r²SCAN gives IrWO6 (P21/c) a formation energy of -1.40 eV per atom.

r²SCAN gives PdIn2 intermetallic (Pm-3m, No. 221) a formation energy of -0.43 eV per atom.

r²SCAN+rVV10 predicts that GeNb7S16 (P-1) has a formation energy of -1.05 eV per atom.

r²SCAN predicts that yttrium nickel gallium germanide (YNiGa3Ge) (I4mm, No. 107) has a formation energy of -0.53 eV per atom.

r²SCAN+rVV10 predicts that W7HgTeSe (P4/nmm, No. 129) has a formation energy of 0.09 eV per atom.

r²SCAN+U predicts that Ca4Fe14O25 (P321) has a formation energy of -2.00 eV per atom.

r²SCAN predicts that In6Zr9N13 (P-3m1) has a formation energy of -1.28 eV per atom.

r²SCAN predicts that MnFe3N (Pm-3m) has a formation energy of -0.08 eV per atom.

r²SCAN+rVV10 predicts that Ti4Sb2Se3S8 (P3, No. 143) has a formation energy of -1.11 eV per atom.

r²SCAN gives CaRu2Ge2 (P4/nmm) a formation energy of -0.44 eV per atom.

r²SCANh predicts that Sn3GeW4O16 (R3, No. 146) has a formation energy of -1.94 eV per atom.

r²SCAN predicts that In2Sn2O7 (Pnma) has a formation energy of -1.79 eV per atom.

r²SCAN+rVV10 predicts that InGeI3 (R-3, No. 148) has a formation energy of -0.33 eV per atom.

PBEsol gives Ru2ZnSn intermetallic (Fm-3m, No. 225) a formation energy of -0.04 eV per atom.

r²SCAN predicts that La3Al8C8 (P-3m1) has a formation energy of -0.23 eV per atom.

r²SCAN gives barium ruthenium copper phosphide (Ba2Ru2Cu4P5) (I4mm, No. 107) a formation energy of -0.66 eV per atom.

r²SCAN gives TiSn3 intermetallic (P4_2/mnm, No. 136) a formation energy of -0.10 eV per atom.

r²SCAN predicts that LiBa2Ag16 intermetallic (R3m, No. 160) has a formation energy of -0.13 eV per atom.

r²SCAN predicts that MgInO(BO3) (Pnma, No. 62) has a formation energy of -2.49 eV per atom.

r²SCAN gives copper titanium nitride (CuTi35N36) (P4/mmm, No. 123) a formation energy of -1.88 eV per atom.

r²SCAN+rVV10 predicts that rubidium hydride (Rb5H4) (P-3m1, No. 164) has a formation energy of -0.20 eV per atom.

r²SCAN gives CaBiZnVO6 (P2_1/m, No. 11) a formation energy of -2.30 eV per atom.

HSE06 predicts that Ca4(CN2)N2 (Pnma, No. 62) has a formation energy of -0.83 eV per atom.

r²SCAN+rVV10 predicts that Ba6Al2TeO12 (Fmmm, No. 69) has a formation energy of -2.86 eV per atom.

r²SCAN gives Sc3Hf3Hg2PbB8N (P31m) a formation energy of -0.92 eV per atom.

r²SCANh gives Sr23InW7ReN32 (Cm, No. 8) a formation energy of -1.06 eV per atom.

PBEsol predicts that Ti2CN (R-3m, No. 166) has a formation energy of -1.45 eV per atom.

r²SCAN gives palladium gold sulfide (PdAu3S4) (Cmmm, No. 65) a formation energy of -0.12 eV per atom.

r²SCAN gives palladium indium selenide (Pd2InSe) (Fm-3m, No. 225) a formation energy of -0.24 eV per atom.

r²SCAN predicts that barium lead titanium oxide (Ba2PbTiO6) (Pm, No. 6) has a formation energy of -2.64 eV per atom.

r²SCAN+U gives zinc nickel oxide (ZnNiO2) (R-3m, No. 166) a formation energy of -1.41 eV per atom.

r²SCAN-L gives Nb2Be17 intermetallic (R-3m, No. 166) a formation energy of -0.21 eV per atom.